First-principles data

Zn2Au3Cu3Y8 (space group No. 139) by DFT (PBEsol) → V/N 21.4 Å^3/atom
BiLa2Te (space group No. 166) by optB88-vdW → density of states within about 0.2 eV of the Fermi energy 0.448 states/eV per atom, mean Fermi velocity ⟨v_F⟩ 6.247 10⁵ m/s
Sn3Ir2 (space group No. 15), (100) slab, 9.9 Å thin film by r2SCAN meta-GGA → surface energy σ 1.06 J/m2
ordered Mg0.2Cd0.2Zn0.6Te (space group No. 8), (010) slab, 4.4 Å thin film by HSE06 hybrid DFT → calculated smallest valence-to-conduction band gap at the same k-point 3.178 eV
AlGa3Zr3, (100) surface slab, thickness t ≈ 10 Å (ordered-cell indices), Ge substitution at the outermost Al sites by DFT-LDA → E_vac − E_F 3.94 eV
GaZr4B (space group No. 124) by DFT-LDA → density of states within about 0.4 eV of the Fermi energy 1.040 states/eV per atom
YCuMnTe3 (space group Cmcm), sheet, 2 layers by HSE06 hybrid DFT → ionisation energy 4.80 eV
Cd3Zn3SSe5 (space group P1), neutral Se vacancy (site 2 of 5), 24-atom cell by HSE06 hybrid DFT → calculated largest energy gap near the Fermi level 1.948 eV, calculated HOMO-LUMO gap 1.948 eV
CaPd4In2, (100) film, about 8 Å thick (on the ordered crystal's own axes), with Ga for the outermost In by DFT-LDA (remark: doubtful) → density of states within about 0.2 eV of the Fermi energy 0.478 states/eV per atom
Cr3As (space group No. 223), neutral interstitial hydrogen, periodic cell with 32 atoms by HSE06 hybrid DFT → density of states within about 0.4 eV of the Fermi energy 0.542 states/eV per atom
YGaAl2 (space group P4/mmm), Tl substituting for Al, 1 in 16 by r²SCAN+rVV10 → density of states within about 0.4 eV of the Fermi energy 0.325 states/eV per atom
CuMg2As2O8 (space group No. 2) by r2SCAN meta-GGA → cell parameter a 5.061 Å, unit-cell edge length b 5.333 Å, unit cell dimension c 6.620 Å
platinum (space group No. 139) by r2SCAN meta-GGA → density of states within about 0.2 eV of the Fermi energy 1.091 states/eV per atom, mean Fermi velocity ⟨v_F⟩ 6.760 10⁵ m/s
Bi2MgSr2 (space group No. 36), (110) slab, 14.1 Å thin film by optPBE-vdW (remark: doubtful: it includes the strain energy of another functional's geometry) → surface energy σ 0.78 J/m2
Ga4IrRu2Sr (space group No. 166), neutral interstitial strontium, 32-atom supercell, referenced to the pure elements by HSE06 hybrid DFT (remark: doubtful: it includes the strain energy of another functional's geometry) → formation enthalpy 3.68 eV
ordered Cs1.5Rb1.5Bi (space group No. 156), (11-20) slab, 16.1 Å thin film by HSE06 hybrid DFT (remark: doubtful) → electron affinity χ 2.07 eV
ordered Cd0.5Zn0.5S0.5Se0.5 (space group No. 6), (010) slab, 14.1 Å thin film by r2SCAN meta-GGA → electron affinity χ 3.98 eV
MgSc2Si2 (space group P4/mbm) by r2SCAN meta-GGA → V/N 18.7 Å^3/atom
Pt2Cu3 (space group Pm) by r2SCAN meta-GGA → cell parameter a 6.442 Å, unit-cell edge length b 2.706 Å, unit cell dimension c 7.787 Å
Ir3RhCo2Sr3Ge6 (space group No. 22) by DFT (PBEsol) → density of states within about 0.4 eV of the Fermi energy 0.410 states/eV per atom, enthalpy of mixing ΔH_mix from the I-4m2 end members SrRhIrGe2 and SrCoIrGe2 -1.108 meV atom⁻¹
SnAu2SrS4 (space group No. 23) by r²SCAN-L (remark: doubtful: it includes the strain energy of another functional's geometry) → formation energy per atom -0.81 eV per atom
HPbOI, atomically thin sheet by r²SCAN+rVV10 → electron affinity χ 2.94 eV
WV2 (space group No. 194), neutral vanadium vacancy (site 1 of 2), supercell of 36 atoms, under vanadium-rich conditions by HSE06 hybrid DFT (remark: doubtful: it includes the strain energy of another functional's geometry) → formation enthalpy 2.48 eV
BiSr5As2 (space group No. 140) by r²SCAN+SOC → density of states within about 0.4 eV of the Fermi energy 0.291 states/eV per atom